DFT results

amorphous MoO3 with 4.1 OH per nm² (a model of molybdenum's native oxide) versus amorphous SiO2 with 4.1 OH per nm², initial uptake of tricarbonyl(trimethylenemethane)ruthenium after the inhibitor trimethoxy(propyl)silane (100 Pa; a full layer wherever it stays), precursor at 10 Pa by transition-state theory on r2SCAN+rVV10 (no better than guessing on published processes) (remark: this method missed its lab check on sticking probabilities; first steps on ideal surfaces, not a film's selectivity; one patch of a glass that a learned potential made; the reference surface relaxed to a lower form; the slab has a lower form; this approach missed its lab check on selectivity; uptake on oxidised Mo is rough) -> log10 of the uptake rate on oxidised Mo over that on SiO2 (150 °C) 2.5